Simulation summary

[HSE06 (partly with r2SCAN force constants) + T-matrix and Boltzmann transport] ZnInGaO₄ (IGZO) (R3m, No. 160), B dopant on a Ga site (B_{Ga}), ordered structure, charge state +2, off-center B, free-carrier scattering neglected, defect concentration 1 × 10²⁰ cm⁻³, directionally averaged (remark: the same calculation in r2SCAN missed its lab check on dopants that give free carriers; the defect's scattering is probably a little low; the real, disordered material conducts heat much less well): lattice thermal conductivity at 300 K (with only the defect's force-constant change) = 15.8 W/(m K)